Simulation summary

| formula | symmetry | theory | calculated band gap [eV] | measured |
|---|---|---|---|---|
| tetragonal Ga2SiSe | I-42d, #122 | QSGW | 2.09 | - |
| chalcopyrite copper aluminium diselenide | - | an optimally tuned hybrid with spin-orbit coupling | 2.58 | band gap = 2.71 eV (chalcopyrite) |
| Ca4Zr4TiGe7O28 | P1 | HSE | 6.03 | - |
| trigonal Bi4SiSe7 | P-3m1, #164 | HSE | 0.59 | - |